Simulation summary

When Sr substituting for Hf ($\mathrm{Sr_{Hf}}$) in Hf1 O4 Zr1 [Pc] (polar orthorhombic phase, Hf and Zr in alternate (001) planes, charge 0, atom: O with 1 O at 1.49 Å, 1 Hf at 2.13 Å, 1 Zr at 2.19 Å and 1 Sr at 2.61 Å, 2.6 Å from the defect) is calculated with HSE06 ΔSCF on r2SCAN geometries (remark: such values missed their lab check), the core-level O 1s binding-energy shift (relative to the same site in the perfect crystal) is 3.38 eV and the core-level O 1s binding-energy shift (relative to the mean over O's sites in the perfect crystal) is 3.14 eV.

We ran HSE06 ΔSCF on r2SCAN geometries on a defect pair of C substituting for O and Y substituting for Zr ($\mathrm{C_{O}}$–$\mathrm{Y_{Zr}}$) in monoclinic ZrO$_2$ (charge -1, on the O site with 4 Zr at 2.15 to 2.27 Å, atom: O with 2 Zr at 2.01 to 2.11 Å and 1 Y at 2.22 Å, 2.2 Å from the defect) (remark: such values missed their lab check) and found that its core-level O 1s binding-energy shift (relative to the same site in the perfect crystal) is -0.60 eV and its core-level O 1s binding-energy shift (relative to the mean over O's sites in the perfect crystal) is -0.85 eV.

We ran r2SCAN ΔSCF on HSE06 geometries on an O atom (bonded to 2 Al at 1.80 to 1.83 Å and 1 Ga at 1.95 Å; 2.6 Å from the defect's centre; 1.2 Å into the amorphous Al2O3 from the interface) at an O vacancy (charge 0; 0.8 Å into the β-Ga2O3 from the interface) in a stack of amorphous Al$_2$O$_3$ film on a β-Ga$_2$O$_3$(-201) substrate (remark: atoms' shifts narrowly missed their lab check; one small model of the interface; the glass has partly ordered; includes this model's interface dipole) and found that its core-level O 1s binding-energy shift (relative to the mean line inside the β-Ga2O3 without the defect) is 1.01 eV.

We ran PBEsol ΔSCF on r2SCAN geometries on a defect pair of Al substituting for Si and C substituting for N ($\mathrm{Al_{Si}}$–$\mathrm{C_{N}}$) in sinoite (Si$_2$N$_2$O) (charge 0, atom: O with 1 Si at 1.59 Å and 1 Al at 1.69 Å, 1.7 Å from the defect) (remark: such values missed their lab check; less sure, as charge may have moved towards the hole) and found that its core-level O 1s binding-energy shift (relative to the perfect crystal) is -1.14 eV.

We ran HSE06 ΔSCF on r2SCAN+rVV10 geometries on an O atom (bonded to C, and to 2 La of the surface) of intact adsorbed acetic acid on pristine (0001) facet of hexagonal-phase La$_2$O$_3$ (coverage = 0.83/nm2) (remark: not checked against measurements; at best metastable, as a reacted form is lower; a little less sure, as it converged slowly) and found that its core-level O 1s binding-energy shift (relative to O bonded to C in gaseous AcOH) is -3.34 eV.

We ran LAK ΔSCF on r2SCAN geometries on an O atom (neighbours Ga at 1.89 Å (which has 3 O), Ga at 1.98 Å (5 O), Ga at 2.06 Å (5 O); 3.02 Å from the defect) at an O vacancy (charge 0; the missing O was bonded to 3 Ga and 1 Zn; nearest metals Ga at 1.4 Å, Ga at 1.8 Å, Zn at 2.6 Å, Ga at 2.8 Å and Ga at 3.5 Å) in amorphous Ga-Zn-O with Ga:Zn = 5:1 (remark: not checked against measurements; a learned potential made the glass; includes a lasting rearrangement of the glass) and found that its core-level O 1s binding-energy shift (relative to its element's mean in the defect-free film) is -1.20 eV.

We ran PBEsol ΔSCF on r2SCAN geometries on an O atom (bonded to 4 Hf at 2.02 to 2.56 Å; 3.6 Å from the defect's centre; 3.3 Å into the amorphous HfO2 from the electrode's outer plane) at an O vacancy (3.8 Å into the amorphous HfO2 from the electrode's outer plane) in a stack of Ti$_3$AlC(001)/amorphous HfO$_2$/Ti$_3$AlC(001) (remark: atoms' shifts narrowly missed their lab check; one small model of the interface; the stack's own moments are left out) and found that its core-level O 1s binding-energy shift (relative to the same atom without the defect) is -0.09 eV, its initial-state part of the O 1s shift (relative to the same atom without the defect) is -0.05 eV and its final-state (screening) part of the O 1s shift (relative to the same atom without the defect) is -0.04 eV.

We ran HSE06 ΔSCF on an O atom (bonded to 1 Fe at 1.81 Å, 1 Al at 1.88 Å and 1 Ga at 2.08 Å; bonded to the added Fe; 0.7 Å into the amorphous InGaZnO4 from the interface) at Fe on Ga's site with added H (charge +1; spin moment 5 μB; 1.6 Å into the amorphous InGaZnO4 from the interface) in a stack of amorphous Al2O3 on amorphous InGaZnO4 (remark: atoms' shifts narrowly missed their lab check; one small model of the interface; the mean of any spin-split line) and found that its core-level O 1s binding-energy shift (relative to the mean line inside the amorphous InGaZnO4 without the defect) is -0.18 eV.